Simulation summary

At the r²SCAN+rVV10//rev-vdW-DF2 level, the reaction Al(CH3)3* + ZrCl4* → Al(CH3)3Cl* + ZrCl3* on Al-terminated D023-ZrAl3(110) (remark: this method puts whole depositions too far uphill) shows a reaction energy with each species adsorbed separately of 1.39 eV.